HSE06 on r2SCAN+rVV10 geometries gives a vacuum-separated ZrO2 (001) slab containing 2 cation planes and constructed from the tetragonal structure (space group P42/nmc) (2 adsorbed H2O per face per 26 Å² surface unit cell, indices based on a 3.6 × 3.6 × 5.2 Å unit cell) (remark: the same calculation in r2SCAN+rVV10 missed its lab check; it may have no barrier to the lower form; only metastable) a surface energy per unit area (mean of both faces, relative to the crystal and free H2O at 0 K) of 0.12 J/m2 and a mean H2O uptake energy per molecule, relative to the adsorbate-free film (negative if downhill) of -0.846 eV.
r2SCAN+rVV10 predicts that a cubic ZnO (100) slab model (rock salt, Fm-3m, 8 cation layers, no substrate) (2 by 2 cell, each surface having taken up 4 H2O for every 36 Å²) (remark: this method missed its lab check) has a surface energy per unit area (mean of both faces, relative to the crystal and free H2O at 0 K) of -0.55 J/m2 and a mean H2O uptake energy per molecule, relative to the adsorbate-free film (negative if downhill) of -0.927 eV.
one-shot HSE06 on r2SCAN+rVV10 orbitals and geometries predicts that a free-standing (0001) film of 4 cation layers cut from hexagonal (P-3m1) La2O3 (indexed on a 3.9 × 3.9 × 6.1 Å cell, 2×2 supercell, 1 × (3 O replaced by 2 N) on each face per 53 Å² cell) (remark: not checked against measurements) has a surface energy per unit area (mean of both faces, relative to the crystal and free NH3 and H2O at 0 K) of 2.81 J/m2, an energy relative to the bulk hexagonal (P-3m1) phase and free NH3 and H2O at 0 K of 1169.4 meV per cation, a reaction energy per 3 O replaced by 2 N in the bare film, consuming NH3 and releasing H2O (negative if favorable) of 6.946 eV and an IP − IP_bare (each from the bulk valence band edge and averaged over both faces) of -0.30 eV.
RPBE on rescaled PBEsol geometries predicts that the (4 3 -1) surface of WSi2 (C11b structure, unreconstructed, vicinal to (110), lowest-energy edge termination in PBEsol at midway chemical potentials, whose least coordinated atom is Si with 5 neighbours, stoichiometric) (remark: not checked against measurements) has a surface energy per unit area of 2.17 J/m2.
one-shot HSE06 on r2SCAN+rVV10 orbitals and geometries predicts that a free-standing (100) film of 6 cation layers cut from β (C2/m) Ga2O3 (indexed on a 12.2 × 3.0 × 5.8 Å cell, 2×1 cell, with 5 H2O taken up on each face per 35 Å² cell) (remark: the same calculation in r2SCAN+rVV10 missed its lab check) has a surface energy per unit area (mean of both faces, relative to the crystal and free H2O at 0 K) of -0.71 J/m2 and a mean H2O uptake energy per molecule, relative to the adsorbate-free film (negative if downhill) of -0.549 eV.
r2SCAN on r2SCAN+rVV10 geometries gives a freestanding (110)-oriented monoclinic Hf0.5Zr0.5O2 (P21/c) thin film with a thickness of 8 cation layers (3 HCl adsorbed on each side of the slab per 38 Å² cell, alternating Hf and Zr cation planes) (remark: not checked against measurements) a surface energy per unit area (mean of both faces, relative to the crystal and free HCl at 0 K) of -0.21 J/m2, a relative energy (references: bulk monoclinic P21/c and free HCl, 0 K) of -62.3 meV per cation, a ΔE_bulk of the parent phase relative to the m-phase (P21/c) of 0.3 meV per cation and a mean HCl uptake energy per molecule, relative to the adsorbate-free film (negative if downhill) of -1.419 eV.
r2SCAN+rVV10 on rescaled PBEsol geometries gives the cubic platinum(501) surface in No. 225 (non-reconstructed, misoriented from the (100) plane) (remark: not checked against measurements) a surface energy per unit area of 2.45 J/m2. When Pt (Fm-3m) is measured, the mean surface energy is 2.28 J/m² (polycrystal).
r2SCAN+rVV10 gives c-CeO2(100) (fluorite, Fm-3m, free-standing slab, 6 cation layers) (NH-for-O exchange at a coverage of 1 per 29 Å² on each surface) (remark: not checked against measurements) a surface energy per unit area (mean of both faces, relative to the crystal and free NH3 and H2O at 0 K) of 2.57 J/m2, an energy relative to the bulk cubic (fluorite, Fm-3m) phase and free NH3 and H2O at 0 K of 786.9 meV per cation and a total-energy change per substitution of NH for O on the bare film, with uptake of NH3 and release of H2O (negative when energetically favoured) of 1.194 eV.